r²SCAN run on Ni5Si3 (I4cm) finished: colour CIELAB (L*) = 77, colour CIELAB (a*) = 0.00, colour CIELAB (b*) = 8, colour CIELAB (C*) = 8
r²SCAN run on cobalt(III) selenide (R-3c) finished: permittivity at 633 nm (ε1) = 12, permittivity at 633 nm (ε2) = 25
r²SCAN run on Ba2PrRuO6 (C2/m) finished: net moment without 4f moments = 0.00 μB per formula unit
HSE run on Sb10S3 (R-3m) finished: computed band gap = 0.00 eV
r²SCAN run on ordered W0.2Mo0.8 (C2/m) finished: absorption of a small sphere in water (400 to 700 nm) = 9.0 μm²/μm³, absorption of a small sphere in water (700 to 1350 nm) = 4.8 μm²/μm³
r²SCAN run on Fe2Ni3Ir (P21/m) finished: volume = 11.8 Å³/atom
r²SCAN run on Hf3VC2As2 (P3m1) finished: states at Fermi level with spin-orbit coupling = 0.39 per eV per atom
r²SCAN run on SrMg4Pt (Pmma) finished: width of hyperbolic range = 0.00 eV, mean interband ε2 from 800 to 2500 nm = 39
r2SCAN+U run on SrCrAmO4 (I4mm) finished: hole mass (in the ab plane) = 6.1 m_e, hole mass (along c) = 33 m_e
r²SCAN run on Zr5Si (Cmmm) finished: volume = 21.1 Å³/atom
r2SCAN+U run on AgNiCoF6 (C2/c) finished: Curie Weiss temperature = -20 K
r²SCAN run on K2Pd2US4 (C2/m) finished: states at the Fermi level = 0.19 per eV per atom
HSE run on Li2SbSe3 (C2/m) finished: computed band gap with spin-orbit coupling = 0.00 eV
r2SCAN+rVV10 run on Ba3InP3 (Pnma) finished: shear modulus = 21.7 GPa, Young's modulus = 54.4 GPa, Poisson ratio = 0.26, density = 4.71 g/cm³, hydrostatic bulk modulus = 36.8 GPa, universal anisotropy index = 0.16
r2SCAN shifted to the HSE06 gap run on gadolinium pyrosilicate (P21/c) finished: refractive index at 589 nm (at 9° from a) = 1.72, refractive index at 589 nm (nearly perpendicular to the ab plane) = 1.77, refractive index at 589 nm (along b) = 1.77
r2SCAN+U run on BiMnIrO6 (P42nm) finished: largest spin moment within a sphere = 3.62 μB, best other order less best altermagnet = -4.8 meV per magnetic atom